crystal  symmetry  case  method  remark  result
V3Re4Si  Pmmm  -  PBEsol+DMFT  -  largest screened d-shell local moment in the paramagnetic phase 0.094 μ_B; maximum equal-time d-shell moment 1.734 μ_B; QP mass enhancement 1.056
Ti4Co2AgIn4  P2/m  -  PBEsol+DMFT  -  largest screened d-shell local moment in the paramagnetic phase 0.199 μ_B; maximum equal-time d-shell moment 1.655 μ_B; QP mass enhancement 1.233
monoclinic PdCrTe₄  P2/m  -  PBEsol+DMFT  -  largest screened d-shell local moment in the paramagnetic phase 3.289 μ_B; maximum equal-time d-shell moment 3.518 μ_B
Heusler Co2MnGa  Fm-3m  -  PBEsol+DMFT  -  largest screened d-shell local moment in the paramagnetic phase 3.294 μ_B; maximum equal-time d-shell moment 3.506 μ_B
Ca2RuPtO6  C2/m  -  PBEsol+DMFT  -  largest screened d-shell local moment in the paramagnetic phase 1.673 μ_B; maximum equal-time d-shell moment 2.049 μ_B
SrCaMn8As4  P2/m  -  PBEsol+DMFT  doubtful: the result may owe much to the strain of another method's geometry  largest screened d-shell local moment in the paramagnetic phase 3.436 μ_B; maximum equal-time d-shell moment 3.604 μ_B
orthorhombic NiZnAs  Pmn2₁  -  PBEsol+DMFT  -  largest screened d-shell local moment in the paramagnetic phase 0.062 μ_B; maximum equal-time d-shell moment 0.973 μ_B; QP mass enhancement 1.182
tetragonal BaCaMnO₄  I4mm  -  PBEsol+DMFT  -  largest screened d-shell local moment in the paramagnetic phase 2.928 μ_B; maximum equal-time d-shell moment 3.136 μ_B
BaVO2H  P4/mmm  -  PBEsol+DMFT  -  largest screened d-shell local moment in the paramagnetic phase 1.908 μ_B; maximum equal-time d-shell moment 2.210 μ_B; QP mass enhancement 7.432
CrN  I4/mmm  +1% biaxial strain in the (110) plane  PBEsol+DMFT  -  largest screened d-shell local moment in the paramagnetic phase 2.782 μ_B; maximum equal-time d-shell moment 3.002 μ_B
β-BiFeO₃  Pnma  external pressure of 4 GPa  PBEsol+DMFT  not the ground state  largest screened d-shell local moment in the paramagnetic phase 4.683 μ_B; maximum equal-time d-shell moment 4.712 μ_B
tetragonal Pd₅Mn₂Sb  I4/mmm  -  PBEsol+DMFT  not the ground state  largest screened d-shell local moment in the paramagnetic phase 3.936 μ_B; maximum equal-time d-shell moment 4.027 μ_B
monoclinic MnNb₂Se₆  C2/m  -  PBEsol+DMFT  not the ground state  largest screened d-shell local moment in the paramagnetic phase 3.408 μ_B; maximum equal-time d-shell moment 3.589 μ_B
tetragonal RuNi₃Cu₃  I4mm  -  PBEsol+DMFT  -  largest screened d-shell local moment in the paramagnetic phase 0.296 μ_B; maximum equal-time d-shell moment 1.579 μ_B; QP mass enhancement 1.933
Ti3Si2O  C2/m  -  PBEsol+DMFT  -  largest screened d-shell local moment in the paramagnetic phase 0.147 μ_B; maximum equal-time d-shell moment 1.616 μ_B; QP mass enhancement 1.217
tetragonal Fe₅RhPt₂  I4/mmm  +1% (001) biaxial strain  PBEsol+DMFT  -  largest screened d-shell local moment in the paramagnetic phase 2.234 μ_B; maximum equal-time d-shell moment 2.607 μ_B
tetragonal CoPd₂  I4/mmm  -  PBEsol+DMFT  -  largest screened d-shell local moment in the paramagnetic phase 1.887 μ_B; maximum equal-time d-shell moment 1.998 μ_B
tetragonal RhNi₅Cu₄  P4/mmm  -  PBEsol+DMFT  -  largest screened d-shell local moment in the paramagnetic phase 0.310 μ_B; maximum equal-time d-shell moment 1.247 μ_B; QP mass enhancement 1.859
tetragonal TiPtAl₂  P4/mmm  -  PBEsol+DMFT  -  largest screened d-shell local moment in the paramagnetic phase 0.166 μ_B; maximum equal-time d-shell moment 1.630 μ_B; QP mass enhancement 1.134
trigonal Hf₃Ta₂NbN₆  P3m1  -  PBEsol+DMFT  -  largest screened d-shell local moment in the paramagnetic phase 0.000 μ_B; maximum equal-time d-shell moment 1.574 μ_B; QP mass enhancement 1.007
rhombohedral Co₃Ni  R3̄m  -3% (0001) biaxial strain  PBEsol+DMFT  -  largest screened d-shell local moment in the paramagnetic phase 0.636 μ_B; maximum equal-time d-shell moment 1.572 μ_B; QP mass enhancement 1.931
trigonal Bi₃RuAl₂O₉  P3̄m1  -  PBEsol+DMFT  -  largest screened d-shell local moment in the paramagnetic phase 0.900 μ_B; maximum equal-time d-shell moment 1.383 μ_B
tetragonal Zr₃Ru₂Pt  P4/mmm  -  PBEsol+DMFT  -  largest screened d-shell local moment in the paramagnetic phase 0.047 μ_B; maximum equal-time d-shell moment 1.485 μ_B; QP mass enhancement 1.041
hexagonal Pd₂BiTe  P6̄m2  -  PBEsol+DMFT  -  largest screened d-shell local moment in the paramagnetic phase 0.019 μ_B; maximum equal-time d-shell moment 0.705 μ_B; QP mass enhancement 1.022
orthorhombic FeCo₃Ni  Pmm2  keeping the IrCo₃Ni lattice  PBEsol+DMFT  -  largest screened d-shell local moment in the paramagnetic phase 2.009 μ_B; maximum equal-time d-shell moment 2.494 μ_B
tetragonal ErCoC  P4₂/mmc  -  PBEsol+DMFT  -  largest screened d-shell local moment in the paramagnetic phase 0.590 μ_B; maximum equal-time d-shell moment 1.528 μ_B; QP mass enhancement 2.112
monoclinic Ni₂V₂O₇  C2/c  keeping the Zn₂V₂O₇ lattice  PBEsol+DMFT  -  largest screened d-shell local moment in the paramagnetic phase 1.846 μ_B; maximum equal-time d-shell moment 1.894 μ_B
monoclinic Mo₂WVSe₅Te₃  Pm  -  PBEsol+DMFT  -  largest screened d-shell local moment in the paramagnetic phase 0.413 μ_B; maximum equal-time d-shell moment 1.887 μ_B; QP mass enhancement 1.242
tetragonal Ca₂CrO₃I  P4/nmm  keeping the Ca₂CrO₃Br lattice  PBEsol+DMFT  -  largest screened d-shell local moment in the paramagnetic phase 2.867 μ_B; maximum equal-time d-shell moment 3.020 μ_B
RuTiTaO6  P42nm  -  PBEsol+DMFT  -  largest screened d-shell local moment in the paramagnetic phase 0.910 μ_B; maximum equal-time d-shell moment 1.407 μ_B
cubic Sr₂LuFeO₆  Fm3̄m  -1% (001) biaxial strain  PBEsol+DMFT  not the ground state  largest screened d-shell local moment in the paramagnetic phase 2.883 μ_B; maximum equal-time d-shell moment 3.144 μ_B
monoclinic Cu₂Co₂TeO₆  C2/m  -  PBEsol+DMFT  -  largest screened d-shell local moment in the paramagnetic phase 2.875 μ_B; maximum equal-time d-shell moment 2.900 μ_B